Simulation summary

Formula; Space group; System; Functional; Remark; Result
GeSiCSn; R3m; -; SevenNet-l3i5 (machine-learned potential); -; E_f 0.34 eV/atom
AlInScN3; P3m1; neutral V_Al, relative to the pure elements, supercell of 24 atoms; DFT-PBEsol; doubtful: it includes the strain energy of another functional's geometry; defect formation energy 7.53 eV
GeSi2(001); C2/m; H-capped slab of thickness 4.5 Å; MACE-MPA-0 (machine-learned potential); -; excess energy per unit surface area vs. the bulk and free H2 molecules 0.213 J m-2
NbSSe; -; neutral V_Nb in a sheet, supercell size: 36 atoms; GFN1-xTB (tight binding); -; calculated highest occupied to lowest unoccupied eigenvalue gap 0.000 eV
ordered Rb0.5K0.5Cl; R-3m; -; PBE+D3(BJ); -; calculated electronic band gap 5.16 eV
CdZn2S2Se; P3m1; (11-20) surface, 7.9 Å film; PET-OMat-S+D3(BJ) (machine-learned potential); -; specific surface energy 0.47 J m-2
thortveitite-type magnesium diarsenate(110); -; 15.3 Å thick film; DFT-PBE; -; electron affinity 4.14 eV
ordered Sn0.5Ge0.5Se; Cmc21; -; HSE06@PBE; -; calculated electronic band gap 0.51 eV